Calculated properties

cubic diamond (carbon), substitutional nitrogen adjacent to substitutional arsenic (N_C–As_C), charge +1, spin 1/2, about Cs symmetry, nucleus: C with 4 C at 1.48 to 1.55 Å, 1.48 Å from the atom with the most spin, mean of 2 alike by HSE06 → ¹³C hyperfine tensor eigenvalue with the smallest absolute value -24.8 MHz, intermediate-magnitude principal value of the ¹³C hyperfine tensor -27.6 MHz, ¹³C hyperfine principal value Azz (largest in magnitude) -28.8 MHz, part of the ¹³C hyperfine constant a_iso due to core-electron spin polarization 3.11 MHz
4H-silicon carbide, sulfur-for-carbon substitution adjacent to a boron-for-silicon substitution (S_C–B_Si), 4H polytype, charge 0, spin 1/2, on the hexagonal site of C and the hexagonal site of Si, about Cs symmetry, nucleus: C with 4 Si at 1.89 Å, 3.57 Å from the atom with the most spin, mean of 2 alike by HSE06 (remark: the cell is far too small for this state; sensitive to the k-mesh) → ¹³C hyperfine tensor eigenvalue with the smallest absolute value 31.8 MHz, intermediate-magnitude principal value of the ¹³C hyperfine tensor 32.3 MHz, ¹³C hyperfine principal value Azz (largest in magnitude) 32.6 MHz, part of the ¹³C hyperfine constant a_iso due to core-electron spin polarization 1.06 MHz